First-principles data

compound & system & method & remark & quadrupole coupling C_Q of ¹⁷O [MHz] \\
\hline
non-crystalline InGaZnO₄ formed by cooling at 3 kelvin per picosecond & O atom (bonded to 2 In, 1 Ga and 1 Zn at 2.12 to 2.19 Å), defect-free quenched configuration #8 & r²SCAN with semicore states & such values missed their lab check; a learned potential made the glass & -2.05 \\